Calculated properties

[vdW-DF] LaPdInGa (space group Cmmm) (remark: doubtful: it relaxed to a cell whose proportions differ from the given one's by over 8%): formation energy = -0.66 eV per atom